DFT results

compound; symmetry; theory; total magnetic moment per atom [μ_B/atom]
Na3Cr3TaS8; C2/m; r2SCAN; 0.07
NH4Fe3(SO4)2(OH)6; C2; r2SCAN+U+rVV10; 0.00
La3FeInS7; P63; r2SCAN; 0.00
AlCrTiO6; P42nm; r2SCAN+U; 0.11
Cs2HgTcCl6; R-3m; r2SCAN+rVV10; 0.00
CsPuF5; C2/c; r2SCAN+U; 0.57
Fe2Rh5ZnB2; P4/mbm; r2SCAN; 0.88
Ni2IrGa; F-43m; r2SCAN; 0.30
Ba2Gd2O5; P4mm; r2SCAN; 0.00
Tl3Np3ZrS8; R-3m; r2SCAN+rVV10; 0.80
Rb4YPu3O12; Immm; r2SCAN+U; 0.00
CaCo2SiAs; I4mm; r2SCAN; 0.00
ScTi4In5; P4/mmm; r2SCAN; 0.00
V12Cr; R-3m; r2SCAN; 0.02
MnCu3Au3; P63/m; r2SCAN; 0.00
K2V(CO3)(PO4); P21/m; r2SCAN+U; 0.00
SrFeF5; P21/c; r2SCAN+U; 0.00
CoFeTi4S8; P-1; r2SCAN; 0.25
CsTlTcCl6; P-31c; r2SCAN+rVV10; 0.00
ScTi3; P63/mmc; r2SCAN; 0.00
TiNb; P21/m; r2SCAN; 0.01
Mn3Fe2O8; Pmn21; r2SCAN+U; 0.08
Li2Cu2TeO6; C2/m; r2SCAN; 0.00
CrUS4; P2/m; r2SCAN+rVV10; 0.67
Ca2Fe2Ge2N; C2/m; r2SCAN; 0.00
SrCaCoF7; Pnma; r2SCAN+U; 0.00
CuSeO4; C2/c; r2SCAN+U; 0.17
NiRuF5; C2/c; r2SCAN+U; 0.00
BaYbAsCl; R3m; r2SCAN+rVV10; 0.01
ZrTi2Al2; P4/mbm; r2SCAN; 0.00
Hf2Fe2Zn; Immm; r2SCAN; 0.00
Li3AgPu2Se6; C2/m; r2SCAN; 0.00